DFT results

- ordered Sn$_{0.125}$Si$_{0.875}$ in Pm: PET-OMat-S (machine-learned potential) volume per atom 22.1 Å3/atom